Sr2Ni2As2N (space group C2/m), Ge substituting for As, 1 in 8 by rev-vdW-DF2 → DOS near EF (about ±0.4 eV) 0.602 states/eV per atom
WNb2TaS8 (space group Imm2) by HSE06+D3(BJ) → DOS near EF (about ±0.4 eV) 0.432 states/eV per atom
L12 Ir3Ti (space group Pm-3m), Cd substitutional on Ir (Cd_Ir), 1 out of 24 by PBEsol+SOC → DOS near EF (about ±0.4 eV) 0.681 states/eV per atom
Nb4Ba5LiO15 (space group R-3m), S substitutional on O (S_O) (site 1 of 3), 1 out of 15 by PBEsol → DOS near EF (about ±0.4 eV) 0.146 states/eV per atom